Simulation summary

crystal	case	theory	minimum Cr–O interatomic distance in charge state +2 [Å]	magnitude of the Cr displacement from its lattice site for defect charge +2 [Å]	minimum Cr–O interatomic distance in charge state +1 [Å]	magnitude of the Cr displacement from its lattice site for defect charge +1 [Å]	minimum Cr–O interatomic distance in charge state -1 [Å]	magnitude of the Cr displacement from its lattice site for defect charge -1 [Å]
zircon-type ZrSiO₄	Cr_Zr center	DFT-r2SCAN	1.93	0.00	2.01	0.00	1.99	0.38